Calculated properties

With r2SCAN, we obtain for the 193Ir Mössbauer spectrum of Ni6RhIr [P-6m2] an Ir isomer shift δ (vs. Ir metal) of 0.75 mm/s.
With r2SCAN, we obtain for the Mössbauer signal from 193Ir nuclei in Ac2IrMnO8 [P-1] an Ir isomer shift δ (vs. Ir metal) of 0.56 mm/s.